Relaxed structures from a DFT study of Pd at the coincidence interface of Mo(110) with Al-terminated α-Al2O3(0001)

They can include metastable forms and reference structures, such as a clean host or a free molecule. Learned potentials proposed many of the starting structures, and made any amorphous part.

A periodic cell (Al32Mo70O48Pd), relaxed in r2SCAN with the first 27 atoms held:
151
Lattice="6.3667 5.1451 0 -5.4572 7.7176 0 0.1768 0.0924 24.0714" pbc="T T T"
O 5.239 6.445 20.442
O 1.099 3.025 20.467
O 3.167 4.872 20.519
O 0.704 5.77 20.513
O -1.648 6.896 20.548
O 0.429 8.667 20.546
O -2.083 9.647 20.523
O 0.149 11.355 20.457
O -1.373 4.248 20.568
O 2.981 7.551 20.59
O -4.165 8.044 20.561
O 2.474 10.257 20.609
Al -0.515 2.808 21.089
Al 4.003 3.462 21.083
Al -3.272 6.664 21.111
Al 1.34 7.282 21.09
Mo -1.256 5.036 23.339
Mo 3.264 7.663 23.337
Mo 2.335 2.534 23.378
Mo 1.412 5.126 23.393
Mo -4.881 7.73 23.399
Mo 2.358 10.253 23.37
Mo 4.191 5.142 23.454
Mo -2.11 7.685 23.47
Mo -0.348 10.283 23.501
Mo 0.545 7.733 23.584
Mo -0.367 2.527 23.663
Mo 1.316 1.165 1.508
Mo 3.092 3.748 1.473
Mo -2.37 3.763 1.487
Mo 0.396 3.778 1.531
Mo -3.244 6.32 1.469
Mo -0.535 6.309 1.521
Mo 2.202 6.333 1.491
Mo -1.451 8.918 1.534
Mo 1.319 8.9 1.526
Mo 0.401 11.469 1.481
Mo 4.899 6.299 1.562
Mo -0.522 2.476 3.734
Mo 2.206 2.474 3.737
Mo -1.439 5.042 3.725
Mo 1.302 5.04 3.731
Mo 4.025 5.041 3.727
Mo -5.063 7.617 3.735
Mo -2.339 7.615 3.738
Mo 0.389 7.617 3.738
Mo 3.11 7.628 3.744
Mo -0.524 10.196 3.728
Mo 2.207 10.195 3.731
Mo 1.294 1.198 5.941
Mo -3.234 6.339 5.949
Mo -0.501 6.345 5.948
Mo 2.216 6.342 5.945
Mo 4.927 6.344 5.949
Mo -1.43 8.917 5.949
Mo 0.399 11.477 5.946
Mo -2.334 3.768 5.952
Mo 0.393 3.778 5.953
Mo 3.133 3.776 5.965
Mo 1.297 8.914 5.97
Mo 4.034 5.064 8.149
Mo -2.321 7.62 8.14
Mo 0.407 7.639 8.143
Mo -5.066 7.655 8.125
Mo -0.515 2.5 8.164
Mo 2.243 2.51 8.158
Mo -1.422 5.058 8.178
Mo 1.312 5.079 8.175
Mo 3.119 7.625 8.192
Mo -0.501 10.202 8.195
Mo 2.215 10.192 8.178
Mo 1.26 1.192 10.319
Mo 2.222 6.336 10.345
Mo -1.473 8.838 10.323
Mo 0.518 11.621 10.275
Mo -2.345 3.782 10.391
Mo 0.504 3.809 10.366
Mo 3.141 3.776 10.402
Mo -3.222 6.391 10.406
Mo -0.503 6.372 10.373
Mo 4.935 6.364 10.438
Mo 1.325 8.931 10.462
Pd -0.52 10.407 12.162
Mo -0.483 2.629 12.343
Mo 2.127 2.004 12.406
Mo -1.365 5.054 12.362
Mo 2.383 10.378 12.454
Al 2.944 7.718 12.858
Al 6.053 5.093 13.146
Al 1.677 4.65 13.169
Al -1.02 8.35 13.403
O 0.457 1.562 13.906
O 0.004 4.356 13.945
O 2.303 6.217 13.867
O 4.411 7.62 13.934
O -2.352 5.585 14.023
O -2.689 8.351 14.026
O 1.881 8.792 13.968
O 1.59 11.561 14.01
O 2.443 3.265 14.103
O 4.582 4.963 14.086
O -0.227 6.963 14.051
O -0.457 9.865 14.239
Al 4.043 3.508 15.007
Al -3.276 6.8 14.979
Al 1.28 7.341 14.989
Al -0.568 2.884 15.055
Al 3.783 6.198 15.242
Al -0.851 5.656 15.302
Al 1.024 10.079 15.328
Al 1.932 1.788 15.369
O 0.88 3.046 16.2
O -1.378 4.08 16.154
O 3.183 4.697 16.167
O 0.751 5.936 16.156
O 5.304 6.624 16.177
O -1.843 6.93 16.218
O 2.749 7.511 16.167
O -4.107 7.935 16.152
O 0.491 8.508 16.224
O 2.568 10.481 16.198
O 0.014 11.381 16.245
O -1.995 9.84 16.257
Al 1.614 4.59 17.068
Al 6.144 5.216 17.066
Al -1.123 8.438 17.11
Al 3.416 9.068 17.059
Al -0.446 2.831 17.628
Al 4.099 3.463 17.598
Al -3.188 6.675 17.602
Al 1.358 7.339 17.585
O 0.41 1.418 18.344
O 4.758 5.024 18.338
O 2.474 3.378 18.367
O 0.213 4.388 18.351
O -2.34 5.292 18.403
O 2.219 5.955 18.371
O -0.26 7.207 18.391
O 4.294 7.886 18.379
O -2.527 8.221 18.386
O 2.045 8.868 18.388
O -0.518 9.766 18.387
O 1.572 11.713 18.391
Al 1.908 1.758 19.405
Al -0.794 5.642 19.418
Al 3.758 6.283 19.391
Al 1.004 10.106 19.424
Al 1.649 4.523 19.637
Al 6.166 5.147 19.643
Al -1.104 8.384 19.687
Al 3.473 9.049 19.682

A periodic cell (Al32Mo69O48Pd), relaxed in r2SCAN with the first 27 atoms held:
150
Lattice="6.3667 5.1451 0 -5.4572 7.7176 0 0.1768 0.0924 24.0714" pbc="T T T"
O 5.239 6.445 20.442
O 1.099 3.025 20.467
O 3.167 4.872 20.519
O 0.704 5.77 20.513
O -1.648 6.896 20.548
O 0.429 8.667 20.546
O -2.083 9.647 20.523
O 0.149 11.355 20.457
O -1.373 4.248 20.568
O 2.981 7.551 20.59
O -4.165 8.044 20.561
O 2.474 10.257 20.609
Al -0.515 2.808 21.089
Al 4.003 3.462 21.083
Al -3.272 6.664 21.111
Al 1.34 7.282 21.09
Mo -1.256 5.036 23.339
Mo 3.264 7.663 23.337
Mo 2.335 2.534 23.378
Mo 1.412 5.126 23.393
Mo -4.881 7.73 23.399
Mo 2.358 10.253 23.37
Mo 4.191 5.142 23.454
Mo -2.11 7.685 23.47
Mo -0.348 10.283 23.501
Mo 0.545 7.733 23.584
Mo -0.367 2.527 23.663
Mo 1.308 1.15 1.524
Mo 3.085 3.736 1.489
Mo -2.376 3.753 1.503
Mo 0.389 3.767 1.547
Mo -3.251 6.309 1.481
Mo -0.542 6.3 1.534
Mo 2.196 6.323 1.506
Mo -1.46 8.905 1.548
Mo 1.312 8.89 1.544
Mo 0.393 11.458 1.495
Mo 4.894 6.291 1.574
Mo -0.536 2.455 3.759
Mo 2.193 2.453 3.764
Mo -1.452 5.023 3.752
Mo 1.286 5.022 3.757
Mo 4.016 5.021 3.755
Mo -5.07 7.596 3.76
Mo -2.348 7.596 3.771
Mo 0.376 7.595 3.766
Mo 3.1 7.606 3.772
Mo -0.537 10.175 3.762
Mo 2.193 10.176 3.755
Mo 1.273 1.163 5.98
Mo -2.352 3.744 5.99
Mo 0.381 3.737 5.995
Mo 3.113 3.739 5.999
Mo -3.258 6.311 5.988
Mo -0.52 6.324 5.995
Mo 2.194 6.312 5.989
Mo 4.914 6.3 5.986
Mo -1.448 8.887 5.991
Mo 1.278 8.888 6.012
Mo 0.382 11.444 5.989
Mo -0.541 2.445 8.198
Mo 2.236 2.435 8.236
Mo -1.438 5.031 8.216
Mo 1.304 5.024 8.207
Mo 4.011 5.01 8.192
Mo -5.108 7.581 8.214
Mo -2.365 7.599 8.206
Mo 0.368 7.625 8.214
Mo 3.108 7.583 8.222
Mo 2.191 10.164 8.238
Mo -0.544 10.173 8.251
Mo 1.138 1.087 10.376
Mo -2.329 3.742 10.404
Mo 0.46 3.755 10.38
Mo -0.467 6.298 10.4
Mo 2.211 6.28 10.391
Mo -3.207 6.404 10.441
Mo 0.355 11.395 10.424
Mo 3.068 3.72 10.486
Mo 4.864 6.255 10.489
Mo 1.386 8.925 10.49
Pd -1.423 8.833 10.703
Mo 2.064 1.962 12.405
Mo -0.485 2.59 12.363
Mo -1.376 5.054 12.372
Mo 2.377 10.346 12.422
Al 2.962 7.688 12.857
Al 6.059 5.099 13.142
Al 1.684 4.669 13.15
Al -0.949 8.485 13.284
O 0.463 1.578 13.948
O 0.013 4.365 13.92
O 2.306 6.225 13.87
O 4.419 7.632 13.941
O 1.913 8.801 13.929
O 2.453 3.274 14.043
O -0.229 7.034 13.992
O -2.647 8.384 13.982
O 1.624 11.581 13.953
O 4.586 4.997 14.062
O -2.311 5.587 14.051
O -0.4 9.96 14.078
Al 4.073 3.506 14.923
Al -3.249 6.829 14.942
Al 1.27 7.365 14.961
Al -0.561 2.9 15.062
Al 3.786 6.203 15.245
Al 1.945 1.804 15.347
Al -0.85 5.689 15.279
Al 1.015 10.105 15.271
O 3.186 4.691 16.14
O 0.751 5.956 16.131
O -4.096 7.949 16.128
O 0.894 3.059 16.189
O -1.366 4.098 16.154
O 5.304 6.639 16.182
O -1.835 6.951 16.208
O 2.747 7.526 16.155
O 0.491 8.535 16.186
O -1.97 9.851 16.208
O 2.564 10.497 16.171
O 0.022 11.4 16.206
Al 6.153 5.223 17.05
Al 3.413 9.089 17.039
Al 1.618 4.6 17.051
Al -1.115 8.456 17.087
Al -0.447 2.839 17.624
Al 4.099 3.475 17.553
Al -3.184 6.685 17.579
Al 1.364 7.35 17.566
O 0.414 1.424 18.338
O 0.217 4.396 18.345
O 4.762 5.027 18.325
O 2.48 3.383 18.353
O -2.34 5.302 18.395
O 2.221 5.961 18.357
O -0.253 7.218 18.379
O 4.294 7.893 18.377
O -2.523 8.231 18.373
O 2.044 8.878 18.378
O -0.518 9.779 18.369
O 1.576 11.721 18.378
Al 1.912 1.763 19.395
Al -0.792 5.646 19.411
Al 3.761 6.285 19.383
Al 1.003 10.112 19.412
Al 1.651 4.523 19.629
Al 6.167 5.148 19.634
Al -1.103 8.386 19.676
Al 3.473 9.051 19.674

A periodic cell (Al32Mo69O48Pd), relaxed in r2SCAN with the first 27 atoms held:
150
Lattice="6.3667 5.1451 0 -5.4572 7.7176 0 0.1768 0.0924 24.0714" pbc="T T T"
O 5.239 6.445 20.442
O 1.099 3.025 20.467
O 3.167 4.872 20.519
O 0.704 5.77 20.513
O -1.648 6.896 20.548
O 0.429 8.667 20.546
O -2.083 9.647 20.523
O 0.149 11.355 20.457
O -1.373 4.248 20.568
O 2.981 7.551 20.59
O -4.165 8.044 20.561
O 2.474 10.257 20.609
Al -0.515 2.808 21.089
Al 4.003 3.462 21.083
Al -3.272 6.664 21.111
Al 1.34 7.282 21.09
Mo -1.256 5.036 23.339
Mo 3.264 7.663 23.337
Mo 2.335 2.534 23.378
Mo 1.412 5.126 23.393
Mo -4.881 7.73 23.399
Mo 2.358 10.253 23.37
Mo 4.191 5.142 23.454
Mo -2.11 7.685 23.47
Mo -0.348 10.283 23.501
Mo 0.545 7.733 23.584
Mo -0.367 2.527 23.663
Mo 1.308 1.151 1.521
Mo 3.085 3.739 1.489
Mo -2.38 3.754 1.498
Mo 0.39 3.766 1.544
Mo -3.252 6.313 1.48
Mo -0.544 6.298 1.534
Mo 2.195 6.322 1.505
Mo -1.46 8.907 1.547
Mo 1.311 8.889 1.542
Mo 0.393 11.459 1.494
Mo 4.895 6.292 1.574
Mo -1.448 5.028 3.748
Mo -0.539 2.457 3.757
Mo 2.191 2.455 3.767
Mo 1.287 5.025 3.758
Mo 4.013 5.02 3.751
Mo -5.074 7.597 3.761
Mo -2.353 7.597 3.764
Mo 0.376 7.601 3.763
Mo 3.1 7.606 3.771
Mo -0.538 10.178 3.755
Mo 2.195 10.178 3.758
Mo 1.279 1.172 5.979
Mo -2.354 3.741 5.984
Mo 0.373 3.745 5.987
Mo 3.116 3.752 5.996
Mo -3.264 6.309 5.986
Mo -0.533 6.32 5.987
Mo 2.197 6.312 5.978
Mo 4.921 6.31 5.988
Mo -1.448 8.886 5.995
Mo 1.271 8.882 5.998
Mo 0.37 11.455 5.997
Mo -0.546 2.455 8.216
Mo 2.214 2.468 8.215
Mo -1.438 5.036 8.221
Mo 1.28 5.042 8.175
Mo 3.978 5.038 8.227
Mo -5.108 7.594 8.204
Mo -2.357 7.596 8.204
Mo 0.412 7.596 8.208
Mo 3.112 7.589 8.186
Mo -0.532 10.167 8.224
Mo 2.194 10.163 8.222
Mo 1.236 1.128 10.351
Mo -2.383 3.69 10.419
Mo 0.495 3.834 10.404
Mo -3.264 6.332 10.404
Mo -0.574 6.347 10.445
Mo 0.388 11.464 10.436
Mo 3.15 3.63 10.479
Pd 2.218 6.305 10.549
Mo 4.97 6.283 10.488
Mo -1.446 8.879 10.462
Mo 1.267 8.947 10.493
Mo -0.477 2.586 12.344
Mo 2.144 2.005 12.391
Mo -1.43 5.028 12.37
Mo 2.265 10.28 12.41
Al 2.959 7.635 12.841
Al 1.662 4.68 13.152
Al 6.059 5.095 13.154
Al -0.93 8.463 13.291
O 0.457 1.573 13.933
O 0 4.363 13.916
O 2.309 6.21 13.885
O 4.42 7.624 13.927
O 1.923 8.776 13.922
O 2.451 3.285 14.049
O -0.214 7.028 14.022
O -2.637 8.389 13.984
O 1.621 11.572 13.959
O 4.585 4.992 14.069
O -2.298 5.588 14.056
O -0.389 9.953 14.085
Al 4.073 3.5 14.926
Al -3.244 6.826 14.932
Al 1.279 7.359 14.974
Al -0.562 2.894 15.051
Al 1.944 1.798 15.338
Al -0.844 5.687 15.279
Al 3.787 6.195 15.251
Al 1.013 10.108 15.291
O 3.19 4.686 16.15
O 0.755 5.951 16.143
O -4.096 7.944 16.123
O 0.894 3.055 16.184
O -1.363 4.09 16.155
O 5.305 6.636 16.182
O -1.835 6.948 16.211
O 2.752 7.522 16.159
O 0.498 8.535 16.195
O -1.97 9.848 16.206
O 2.568 10.491 16.173
O 0.022 11.398 16.212
Al 3.417 9.085 17.04
Al 1.617 4.594 17.052
Al 6.155 5.223 17.05
Al -1.116 8.453 17.086
Al -0.448 2.838 17.616
Al 4.098 3.476 17.554
Al -3.182 6.682 17.575
Al 1.365 7.346 17.573
O 0.414 1.424 18.337
O 0.218 4.392 18.346
O 4.763 5.026 18.327
O 2.48 3.379 18.355
O -2.34 5.301 18.396
O 2.222 5.959 18.363
O -0.253 7.216 18.383
O 4.295 7.891 18.378
O -2.523 8.23 18.373
O 2.046 8.876 18.382
O -0.519 9.779 18.37
O 1.578 11.72 18.378
Al 1.912 1.763 19.393
Al -0.792 5.645 19.409
Al 3.762 6.284 19.382
Al 1.003 10.112 19.41
Al 1.651 4.523 19.628
Al 6.167 5.149 19.633
Al -1.103 8.386 19.675
Al 3.473 9.05 19.673

A periodic cell (Al32Mo69O48Pd), relaxed in r2SCAN with the first 27 atoms held:
150
Lattice="6.3667 5.1451 0 -5.4572 7.7176 0 0.1768 0.0924 24.0714" pbc="T T T"
O 5.239 6.445 20.442
O 1.099 3.025 20.467
O 3.167 4.872 20.519
O 0.704 5.77 20.513
O -1.648 6.896 20.548
O 0.429 8.667 20.546
O -2.083 9.647 20.523
O 0.149 11.355 20.457
O -1.373 4.248 20.568
O 2.981 7.551 20.59
O -4.165 8.044 20.561
O 2.474 10.257 20.609
Al -0.515 2.808 21.089
Al 4.003 3.462 21.083
Al -3.272 6.664 21.111
Al 1.34 7.282 21.09
Mo -1.256 5.036 23.339
Mo 3.264 7.663 23.337
Mo 2.335 2.534 23.378
Mo 1.412 5.126 23.393
Mo -4.881 7.73 23.399
Mo 2.358 10.253 23.37
Mo 4.191 5.142 23.454
Mo -2.11 7.685 23.47
Mo -0.348 10.283 23.501
Mo 0.545 7.733 23.584
Mo -0.367 2.527 23.663
Mo 1.311 1.155 1.521
Mo 3.087 3.738 1.49
Mo -2.374 3.754 1.502
Mo 0.392 3.767 1.546
Mo -3.247 6.313 1.482
Mo -0.538 6.299 1.533
Mo 2.199 6.323 1.506
Mo -1.453 8.909 1.547
Mo 1.315 8.891 1.542
Mo 0.397 11.461 1.496
Mo 4.897 6.289 1.573
Mo -0.527 2.46 3.76
Mo 2.203 2.457 3.761
Mo -1.441 5.026 3.751
Mo 1.296 5.028 3.759
Mo 4.022 5.028 3.755
Mo -5.069 7.599 3.765
Mo -2.348 7.599 3.76
Mo 0.382 7.601 3.766
Mo 3.108 7.61 3.769
Mo -0.53 10.182 3.761
Mo 2.203 10.179 3.756
Mo 1.288 1.173 5.972
Mo -2.351 3.749 5.996
Mo 0.385 3.742 5.989
Mo 3.123 3.751 6.01
Mo -3.242 6.314 5.981
Mo -0.516 6.33 5.987
Mo 2.21 6.312 5.992
Mo 4.917 6.309 5.991
Mo -1.444 8.894 5.989
Mo 1.287 8.894 6
Mo 0.387 11.453 5.987
Mo -0.526 2.452 8.208
Mo 2.231 2.465 8.233
Mo -1.423 5.036 8.207
Mo 1.304 5.05 8.215
Mo 4.046 5.004 8.227
Mo -5.08 7.601 8.165
Mo -2.347 7.614 8.212
Mo 0.39 7.624 8.188
Mo 3.103 7.605 8.221
Mo -0.514 10.168 8.249
Mo 2.174 10.188 8.245
Mo 1.168 1.065 10.38
Mo -2.343 3.757 10.404
Mo 0.467 3.761 10.391
Mo 2.217 6.293 10.392
Mo -3.158 6.374 10.409
Mo -0.477 6.379 10.419
Mo -1.405 8.925 10.446
Mo 3.056 3.657 10.492
Mo 4.839 6.365 10.492
Mo 1.361 8.885 10.508
Pd 0.443 11.539 10.592
Mo 2.101 1.944 12.393
Mo -0.503 2.587 12.371
Mo -1.403 5.062 12.378
Mo 2.377 10.342 12.422
Al 2.957 7.687 12.859
Al 6.043 5.083 13.114
Al 1.673 4.665 13.155
Al -0.941 8.475 13.287
O 0.444 1.568 13.945
O 0.001 4.36 13.919
O 2.296 6.223 13.869
O 1.907 8.797 13.933
O 1.619 11.582 13.94
O 2.446 3.267 14.038
O 4.574 4.989 14.044
O -0.237 7.021 14.009
O 4.407 7.631 13.95
O -2.647 8.381 13.986
O -2.324 5.578 14.062
O -0.402 9.953 14.088
Al 4.068 3.501 14.918
Al -3.26 6.828 14.943
Al 1.266 7.358 14.966
Al -0.566 2.892 15.063
Al 3.783 6.199 15.239
Al 1.938 1.8 15.34
Al -0.855 5.685 15.287
Al 1.009 10.099 15.274
O 3.183 4.688 16.135
O 0.748 5.95 16.137
O -4.101 7.947 16.128
O 0.89 3.056 16.188
O -1.369 4.092 16.158
O 5.298 6.634 16.183
O -1.843 6.947 16.212
O 2.742 7.521 16.157
O 0.487 8.53 16.19
O -1.977 9.848 16.207
O 2.557 10.494 16.172
O 0.018 11.4 16.203
Al 6.148 5.221 17.048
Al 3.408 9.084 17.038
Al 1.616 4.596 17.05
Al -1.121 8.454 17.086
Al -0.45 2.838 17.624
Al 4.097 3.473 17.55
Al -3.187 6.683 17.58
Al 1.361 7.347 17.568
O 0.411 1.423 18.339
O 0.216 4.394 18.346
O 4.759 5.024 18.325
O 2.478 3.382 18.352
O -2.343 5.3 18.396
O 2.219 5.959 18.359
O -0.256 7.215 18.381
O 4.291 7.891 18.378
O -2.525 8.23 18.374
O 2.042 8.876 18.38
O -0.521 9.778 18.369
O 1.573 11.719 18.378
Al 1.911 1.763 19.394
Al -0.793 5.646 19.41
Al 3.76 6.284 19.382
Al 1.002 10.111 19.411
Al 1.651 4.523 19.628
Al 6.166 5.148 19.633
Al -1.103 8.386 19.675
Al 3.472 9.05 19.674

A periodic cell (Al32Mo70O48Pd), relaxed in r2SCAN with the first 27 atoms held:
151
Lattice="6.3667 5.1451 0 -5.4572 7.7176 0 0.1768 0.0924 24.0714" pbc="T T T"
O 5.239 6.445 20.442
O 1.099 3.025 20.467
O 3.167 4.872 20.519
O 0.704 5.77 20.513
O -1.648 6.896 20.548
O 0.429 8.667 20.546
O -2.083 9.647 20.523
O 0.149 11.355 20.457
O -1.373 4.248 20.568
O 2.981 7.551 20.59
O -4.165 8.044 20.561
O 2.474 10.257 20.609
Al -0.515 2.808 21.089
Al 4.003 3.462 21.083
Al -3.272 6.664 21.111
Al 1.34 7.282 21.09
Mo -1.256 5.036 23.339
Mo 3.264 7.663 23.337
Mo 2.335 2.534 23.378
Mo 1.412 5.126 23.393
Mo -4.881 7.73 23.399
Mo 2.358 10.253 23.37
Mo 4.191 5.142 23.454
Mo -2.11 7.685 23.47
Mo -0.348 10.283 23.501
Mo 0.545 7.733 23.584
Mo -0.367 2.527 23.663
Mo 1.308 1.151 1.508
Mo 3.084 3.736 1.475
Mo -2.378 3.752 1.488
Mo 0.389 3.766 1.532
Mo -3.252 6.309 1.466
Mo -0.543 6.298 1.519
Mo 2.195 6.321 1.491
Mo -1.459 8.906 1.534
Mo 1.311 8.89 1.528
Mo 0.393 11.459 1.483
Mo 4.891 6.286 1.558
Mo -0.535 2.457 3.732
Mo 2.193 2.452 3.737
Mo -1.454 5.025 3.725
Mo 1.285 5.024 3.73
Mo 4.012 5.021 3.729
Mo -5.076 7.595 3.735
Mo -2.352 7.594 3.738
Mo 0.375 7.596 3.738
Mo 3.097 7.606 3.742
Mo -0.538 10.176 3.731
Mo 2.19 10.177 3.732
Mo 1.281 1.158 5.939
Mo -2.364 3.744 5.947
Mo 0.37 3.749 5.947
Mo 2.189 6.314 5.947
Mo 4.913 6.308 5.942
Mo 3.111 3.742 5.955
Mo -3.261 6.311 5.953
Mo -0.531 6.322 5.953
Mo -1.449 8.884 5.955
Mo 1.271 8.886 5.964
Mo 0.379 11.442 5.957
Mo 2.207 2.441 8.14
Mo -0.529 2.47 8.11
Mo 3.999 5.009 8.141
Mo -1.444 5.039 8.168
Mo 1.29 5.049 8.169
Mo -5.111 7.578 8.16
Mo -2.352 7.582 8.172
Mo 0.377 7.608 8.158
Mo 3.089 7.6 8.17
Mo -0.529 10.159 8.203
Mo 2.184 10.164 8.184
Mo 1.223 1.103 10.302
Mo -2.351 3.753 10.349
Mo 0.44 3.754 10.345
Mo 2.192 6.287 10.336
Mo 4.948 6.389 10.289
Mo 3.055 3.609 10.377
Mo -3.256 6.34 10.409
Mo -0.514 6.339 10.408
Mo -1.456 8.873 10.431
Mo 0.415 11.42 10.387
Mo 1.305 8.882 10.486
Pd 3.968 5.067 12.185
Mo -0.524 2.513 12.276
Mo 2.095 1.965 12.368
Mo -1.407 4.99 12.37
Mo 2.352 10.276 12.425
Al 2.928 7.659 12.876
Al 1.626 4.669 13.211
Al 6.212 5.116 13.294
Al -0.939 8.481 13.292
O 4.417 7.635 13.924
O 0.457 1.594 13.965
O 0.001 4.405 13.98
O 2.305 6.217 13.973
O -0.215 7.054 14.038
O -2.651 8.383 13.985
O 1.919 8.795 13.968
O 1.664 11.526 14.005
O 2.46 3.272 14.06
O -2.285 5.583 14.054
O -0.395 9.963 14.104
O 4.683 4.998 14.214
Al -0.565 2.912 15.046
Al 4.067 3.47 14.985
Al -3.209 6.812 14.964
Al 1.264 7.378 15.009
Al 1.94 1.801 15.346
Al -0.826 5.682 15.281
Al 3.766 6.219 15.334
Al 1.028 10.105 15.3
O -4.098 7.942 16.124
O 0.895 3.059 16.192
O -1.364 4.091 16.169
O 3.187 4.682 16.178
O 0.754 5.966 16.174
O 5.307 6.651 16.205
O -1.824 6.946 16.223
O 2.749 7.537 16.197
O 0.496 8.546 16.22
O -1.977 9.841 16.224
O 2.58 10.495 16.198
O 0.026 11.383 16.247
Al 1.609 4.593 17.069
Al 6.162 5.222 17.067
Al -1.115 8.451 17.102
Al 3.423 9.094 17.064
Al -0.45 2.837 17.617
Al 4.102 3.476 17.587
Al -3.18 6.679 17.59
Al 1.364 7.35 17.595
O 0.415 1.424 18.341
O 4.764 5.03 18.337
O 2.479 3.377 18.366
O 0.217 4.391 18.353
O -2.337 5.301 18.407
O 2.223 5.959 18.374
O -0.255 7.218 18.395
O 4.296 7.893 18.39
O -2.524 8.229 18.378
O 2.046 8.88 18.397
O -0.521 9.776 18.385
O 1.58 11.723 18.388
Al 1.911 1.762 19.397
Al -0.792 5.644 19.416
Al 3.761 6.286 19.39
Al 1.004 10.11 19.419
Al 1.65 4.523 19.636
Al 6.167 5.149 19.641
Al -1.104 8.386 19.683
Al 3.473 9.05 19.683

A periodic cell (Al32Mo70O48Pd), relaxed in r2SCAN with the first 27 atoms held:
151
Lattice="6.3667 5.1451 0 -5.4572 7.7176 0 0.1768 0.0924 24.0714" pbc="T T T"
O 5.239 6.445 20.442
O 1.099 3.025 20.467
O 3.167 4.872 20.519
O 0.704 5.77 20.513
O -1.648 6.896 20.548
O 0.429 8.667 20.546
O -2.083 9.647 20.523
O 0.149 11.355 20.457
O -1.373 4.248 20.568
O 2.981 7.551 20.59
O -4.165 8.044 20.561
O 2.474 10.257 20.609
Al -0.515 2.808 21.089
Al 4.003 3.462 21.083
Al -3.272 6.664 21.111
Al 1.34 7.282 21.09
Mo -1.256 5.036 23.339
Mo 3.264 7.663 23.337
Mo 2.335 2.534 23.378
Mo 1.412 5.126 23.393
Mo -4.881 7.73 23.399
Mo 2.358 10.253 23.37
Mo 4.191 5.142 23.454
Mo -2.11 7.685 23.47
Mo -0.348 10.283 23.501
Mo 0.545 7.733 23.584
Mo -0.367 2.527 23.663
Mo 1.297 1.131 1.506
Mo -2.389 3.73 1.486
Mo 0.379 3.746 1.534
Mo 3.074 3.716 1.473
Mo -3.262 6.289 1.464
Mo -0.555 6.276 1.515
Mo 2.183 6.3 1.49
Mo -1.47 8.886 1.531
Mo 1.3 8.869 1.53
Mo 0.383 11.439 1.483
Mo 4.881 6.267 1.554
Mo -0.554 2.416 3.73
Mo 2.176 2.414 3.735
Mo -1.473 4.985 3.72
Mo 1.268 4.984 3.725
Mo 3.995 4.984 3.726
Mo -5.095 7.56 3.731
Mo -2.373 7.558 3.736
Mo 0.356 7.559 3.735
Mo 3.08 7.566 3.739
Mo -0.558 10.139 3.728
Mo 2.173 10.137 3.728
Mo 1.242 1.111 5.942
Mo -2.385 3.671 5.945
Mo 0.353 3.678 5.943
Mo 2.167 6.248 5.943
Mo -3.302 6.262 5.94
Mo -0.559 6.257 5.933
Mo 3.087 3.684 5.957
Mo 4.888 6.243 5.95
Mo -1.485 8.834 5.954
Mo 1.242 8.829 5.957
Mo 0.345 11.391 5.952
Mo -1.506 4.934 8.097
Mo 1.265 4.949 8.143
Mo -2.404 7.54 8.134
Mo 0.344 7.537 8.124
Mo -0.576 2.367 8.164
Mo 2.185 2.382 8.176
Mo 3.979 4.941 8.154
Mo -5.152 7.532 8.181
Mo 3.064 7.501 8.172
Mo -0.575 10.099 8.204
Mo 2.139 10.098 8.155
Mo -0.65 6.18 10.187
Mo 0.393 3.676 10.315
Mo 2.186 6.194 10.315
Mo -3.293 6.264 10.325
Mo 1.193 1.042 10.363
Mo 3.07 3.628 10.446
Mo -2.417 3.651 10.357
Mo -1.499 8.824 10.445
Mo 1.289 8.871 10.43
Mo 0.36 11.366 10.4
Mo 4.856 6.208 10.475
Pd 0.48 7.058 12.181
Mo -0.53 2.569 12.343
Mo -1.47 4.985 12.298
Mo 2.062 2.005 12.386
Mo 2.294 10.298 12.395
Al 2.976 7.686 12.89
Al 1.685 4.721 13.185
Al 6.063 5.118 13.159
Al -1.011 8.594 13.411
O 0.449 1.611 13.942
O 0.009 4.408 13.916
O 1.645 11.599 13.936
O 2.469 3.308 14.044
O -2.248 5.661 14.02
O 2.338 6.245 13.991
O 4.426 7.66 13.963
O -2.68 8.43 14.02
O 1.955 8.836 13.999
O 4.603 5.034 14.096
O -0.376 10.037 14.12
O -0.228 7.179 14.204
Al -3.237 6.839 14.94
Al 4.071 3.554 14.954
Al -0.544 2.939 15.053
Al 1.328 7.419 15.071
Al -0.834 5.713 15.298
Al 3.807 6.23 15.288
Al 1.029 10.144 15.311
Al 1.944 1.824 15.361
O -4.095 7.963 16.132
O 0.906 3.088 16.191
O -1.355 4.123 16.159
O 3.201 4.714 16.174
O 0.765 5.983 16.182
O 5.325 6.673 16.202
O -1.832 6.973 16.23
O 2.778 7.552 16.219
O -1.962 9.871 16.218
O 2.588 10.524 16.178
O 0.032 11.43 16.232
O 0.523 8.588 16.255
Al 1.624 4.618 17.07
Al 6.165 5.245 17.064
Al -1.109 8.475 17.104
Al 3.434 9.117 17.064
Al -0.442 2.849 17.624
Al 4.106 3.492 17.572
Al -3.178 6.703 17.582
Al 1.373 7.369 17.621
O 0.421 1.437 18.343
O 4.768 5.042 18.337
O 2.484 3.392 18.361
O 0.221 4.403 18.353
O -2.336 5.315 18.399
O 2.227 5.971 18.382
O -0.252 7.229 18.4
O 4.305 7.908 18.392
O -2.52 8.245 18.381
O 2.055 8.896 18.404
O -0.519 9.794 18.385
O 1.584 11.732 18.386
Al 1.914 1.768 19.398
Al -0.791 5.649 19.415
Al 3.765 6.29 19.39
Al 1.006 10.117 19.419
Al 1.652 4.524 19.636
Al 6.168 5.15 19.64
Al -1.104 8.389 19.684
Al 3.475 9.053 19.684
